Calculated properties

Compound & Method & Remark & Thermochemical threshold at 0 K [eV] \\
\hline
gas-phase dissociative ionization e⁻ + CrCpF → CrCp⁺ + F + 2 e⁻ & r²SCAN-D4//ωB97X-D3(BJ) & not checked against measurements & 12.01 \\